Computed values

Calculations on ordered In$_3$Te$_{3.5}$Se$_{0.5}$ (Pm) (middle pair) with r2SCAN+D3(BJ) yield a shortest distance between the two Se atoms of 4.249 Å.